formula, case, theory, remark, surface stress along the cell's 5.03 Å edge (positive if tensile) [N/m], surface stress perpendicular to the cell's 5.03 Å edge (positive if tensile) [N/m], magnitude of the shear surface stress along the cell's 5.03 Å edge [N/m]
vacuum-separated ZrO2 (010) slab containing 5 cation planes and constructed from the nonpolar orthorhombic structure (space group Pbcn), "indexed with a = 5.0 Å, b = 5.6 Å, c = 5.2 Å, no adsorbates", r2SCAN+rVV10, not checked against measurements; the Pbcn crystal isn't quite a minimum; it may have no barrier to the lower form; only metastable, -0.13, -5.69, 1.55